Computed values

bare Mo(110) versus amorphous TiO2 with 4.1 OH per nm², initial uptake of MoO2Cl2 after the inhibitor 3-hexyne (100 Pa; a full layer wherever it stays), precursor at 10 Pa
functional: transition-state theory on r2SCAN+rVV10 (no better than guessing on published processes)
remark: this method missed its lab check on sticking probabilities; first steps on ideal surfaces, not a film's selectivity; one patch of a glass that a learned potential made; this approach missed its lab check on selectivity; uptake on Mo(110) is rough; uptake on TiO2 is rough
log10 uptake rate on Mo(110) minus log10 uptake rate on TiO₂ at 250 °C: -3.2
log10 uptake rate on Mo(110) minus log10 uptake rate on TiO₂ at 400 °C: -3.5
log10 uptake rate on Mo(110) minus log10 uptake rate on TiO₂ at 550 °C: -3.6